First-principles data

[r2SCAN] TiWSi2 in Pmm2: atomic volume = 14.6 Å³/atom
[PBE] trigonal PbMoCSn in P3m1, trigonal: calculated electronic band gap = 0.00 eV
[PBE] hexagonal ordered W0.25Mo0.75N in P63mc, hexagonal: a = 5.750 Å, c-axis length = 5.688 Å, D_calc = 10.76 g/cm3, average distance from each atom to its closest neighbor = 2.152 Å
[HSE06@PBE] monoclinic ordered Ge0.5Si0.5O2 in Cm, monoclinic, -1% biaxial strain in the (100) plane: calculated electronic band gap = 6.03 eV